## W on Si's site near the interface of pseudomorphic Si0.75Ge0.25 on Si(001), depth 2.0 Å in Si (interface 1), site coordinated by 4 Si
TASK results
remark: one site in one model
Et − Ev (0/-1), Si0.75Ge0.25: 0.75 eV